First-principles data

compound & space group & system & theory & remark & result \\
\hline
clean, 2×1-reconstructed (001) face of silicon & - & band of the skeletal bend at C bonded to four Si (mixed with the C-Si stretch of SiH3 bonded to C; one mode per cell) at the reacting site after the step SiH4(g) → SiH3* + H* (at the two atoms of one dimer (bare Si and bare C)), in-plane cell area of 2.4 nm² & r2SCAN+rVV10 & the structure has an imaginary mode, so may not be a minimum; the product may have lower forms & contribution of the assigned motion to the band 32 % \\
adsorbed RuO$_{2}$ on Al-terminated RuAl(100) carrying 20.5 pre-adsorbed O per nm² & - & in-plane cell area 1.07 nm² & RPBE//rev-vdW-DF2 & the same calculation in rev-vdW-DF2 missed its lab check on clean surfaces; the surface itself rearranges; the layer rearranges into a higher form than its reference, and a lower one may exist; an adsorbed state may be short-lived; the layer has a lower arrangement that the search missed; may include a further rebuilding of the surface & ΔE$_{ads}$ (negative for stable adsorption) -0.36 eV; ΔE$_{ads}$ relative to the clean surface (positive = weaker adsorption) 5.04 eV \\
Ge–H bond oxidation in Ge(GeH$_{3}$)F$_{2}$-H (germanium cluster model) by aqueous H$_{2}$O$_{2}$ & - & multistep oxidation in 1 M etchant with 3 extra explicit solvent waters & LC-ωPBE-D3(BJ)/SMD//B3LYP-D4 & this method missed its lab check; ωB97M-V's barriers for Ge and SiGe are far above those from measured etch rates & ΔG‡ at 25 °C (maximum rise in G from the reactants or any prior minimum) 155.4 kJ/mol; lg(k/s⁻¹) per bond from Eyring theory at 25 °C and c(etchant) = 1 mol/L -14.4 \\
Ge & - & substitutional titanium atom (TiGe), spin-polarized, total moment 0 μB at charge state 0 and 1 μB at charge state -1 & DD-r2SCAN & such values missed their lab check & E$_{em}$^vert (e⁻ capture, initial q = 0) 0.25 eV; vertical optical transition energy for electron ionization at q = -1 0.31 eV; vertical PL energy, valence band hole captured by the defect at q = -1 0.40 eV; vertical optical transition energy for hole ionization at q = 0 0.46 eV \\
H$_{3}$PO$_{4}$-facilitated splitting of the Si–N linkage of Si(OH)$_{3}$-NH$_{2}$ (a molecular model of silicon nitride) by water in aqueous media & - & 3 additional explicit H₂O, etchant at 1 mol L⁻¹, associative reaction path & r2SCAN-D4/SMD//B3LYP-D4 & this method missed its lab check; ωB97M-V's Si-N barriers are far below those from measured etch rates & Gibbs free energy barrier at 25 °C (largest rise from the reactants or any preceding minimum, including off-path minima) 46.4 kJ/mol; lg(k/s⁻¹) per bond from Eyring theory at 25 °C and c(etchant) = 1 mol/L 4.7 \\
tetragonal Hf$_{0.5}$Zr$_{0.5}$O$_{2}$ (P42/nmc) & - & ε$_{xx}$ = ε$_{yy}$ = +1% referred to the polar phase's (011) plane, this phase's own lowest-energy orientation, one SQS realization, Hf$_{16}$Zr$_{16}$O$_{64}$ & r2SCAN+rVV10 & - & cell volume per cation 33.93 Å^3; mean biaxial stress (tension positive) 3.7 GPa \\
interstitial O at the Σ3 (111)[1-10] symmetric tilt grain boundary in CsCl-type IrAl & - & most stable site, one solute atom per 0.62 nm² & r2SCAN meta-GGA & - & shortest O-Al distance from the solute 1.85 Å; shortest O-Ir distance from the solute 2.08 Å; Bader partial charge of the O impurity atom -1.41 e; Voronoi volume V$_{V}$ of solute O 11.3 Å^3 \\
interstitial F in amorphous In-Ga-Zn oxide (In:Ga:Zn = 1:4:1) & - & at a site where it rests at charge -1 as a fluoride ion, with F bonded to Ga at 1.98 Å, In at 2.20 Å, Ga at 2.32 Å, Fermi level at the conduction band minimum, against ½F2 & HSE06 (relaxed in HSE06) & a learned potential made the glass; not checked against measurements; one site in one model; includes a lasting rearrangement of the glass & defect formation energy, q = -1 -3.67 eV \\
gas-phase reaction SnH3(nPr) → SnH2 + C3H8 & - & - & PBE0-D3(BJ) & not checked against measurements & one-step enthalpy of the transition state relative to the reactants at 298 K 214.2 kJ/mol; single-step entropy of the transition state relative to the reactants at 298 K and 1 bar 4 J/(mol K) \\
reaction SiF* → F* + Si* on Ni/Si-terminated NiSi(010) (axes b < a < c) & - & - & RPBE//rev-vdW-DF2 & - & activation energy from the adsorbed reactant 0.93 eV \\
As_2O≡Ga• centre near the interface of Al$_{2}$O$_{3}$ on cation-terminated In$_{0.5}$Ga$_{0.5}$As(001) & - & In$_{0.5}$Ga$_{0.5}$As side, 0.4 Å from interface 1, i.e. the upper (001) face of In$_{0.5}$Ga$_{0.5}$As with cation termination meeting Al$_{2}$O$_{3}$ & HISS & one site in one model; one charge is only metastable; the same calculation in HSE06 failed its lab check on Si and SiC & E$_{t}$ − E$_{v}$ (+1/0), In$_{0.5}$Ga$_{0.5}$As 1.01 eV; E$_{t}$ − E$_{v}$ (0/-1), In$_{0.5}$Ga$_{0.5}$As 1.18 eV \\
β-Ga$_{2}$O$_{3}$ & - & oxygen vacancies, O site (CN = 3, shared by two Ga tetrahedra), charge-neutral, 1x10^20 defects per cm³, mean over crystal directions & r2SCAN + T-matrix and Boltzmann transport & this method missed its lab check; a lower structure may have been missed; this charge state may not be the stable one & phonon heat conductivity at a temperature of 200 K 26.6 W/(m K); phonon heat conductivity at a temperature of 400 K 12.3 W/(m K); phonon heat conductivity at a temperature of 600 K 8.14 W/(m K) \\
baddeleyite-type HfO$_{2}$ & - & carbon-silicon pair (CO–SiHf), charge +4, at a 3-fold site of O, C1 symmetry, local vibrational mode: the 2nd highest of 3, mainly a stretch of O-C & PBEsol at r2SCAN's lattice & its lab check passed, but had no case like this & ω$_{harm}$ 1340 1/cm \\
silicon oxidation by aqueous Br$_{2}$ in the cluster approximation (Si-Si bond of Si(SiH$_{3}$)$_{2}$(OH)-SiH$_{3}$) & - & oxidation in a single elementary step, 1 molar etchant, 3 more waters included explicitly & LC-ωPBE-D3(BJ)/SMD//B3LYP-D4 & this method missed its lab check & Gibbs energy of the transition state relative to the separated reactants (2 Si-Br bonds form, Si-Si breaks and Br-Br breaks, 25 °C) 89.4 kJ/mol; Gibbs energy ΔG of the post-reactive complex relative to the reactants at infinite separation (25 °C) -316.5 kJ/mol \\
clean α-Al$_{2}$O$_{3}$(0001) surface & - & W atom (in F4W; bonded to 4 F, and to 3 O of the surface) of reacted WF6 (split into F4W (on Al and O) and 2 × F (on Al)), at a coverage of 0.73/nm² & r2SCAN on r2SCAN+rVV10 geometries & other products may be lower & Bader atomic charge q(W) in the electronic ground state 3.23 e \\
C & Fd-3m & substitutional titanium atom (TiC), uncharged & DFT (PBEsol) & from a small supercell, whose images affect the defect strongly & distance between Ti and its 3 nearest C neighbours 1.79 Å; Ti–C stretching force constant for the 3 nearest C neighbors 32.3 eV/Å²; interatomic distance r(Ti–C) to the 4th closest C atom 2.08 Å; spring constant along the line from titanium to the 4th closest carbon atom 11.3 eV/Å² \\